First-principles data

At the HSE06 level, TiIrAgAl6 [P4mm] shows a DOS within ~0.2 eV of E_F of 0.308 states/eV per atom.
At the PBEsol level, Pb3Sn3Se2Te4 [C2/m] (+1.5% biaxial strain in the (010) plane) (remark: doubtful: differences from other cells or methods may come from unequal k-meshes, smearings or other settings) shows a lowest zone-centre optic mode frequency (negative when imaginary) of -28.22 1/cm.